First-principles data

formula  system  theory  remark  isotropic Ga-69 hyperfine coupling of the atom with the most spin (charge state 0) [MHz]
interstitial H near the interface of amorphous SiO2 on β-Ga2O3(010)  0.0 Å into the β-Ga2O3 from interface 2, bonded to 1 O at charge +1, bonded to 1 Ga at charge -1  HSE  one site in one model; the H stays a proton, with its electrons on the stack's own atoms; this method missed its lab check  5315.5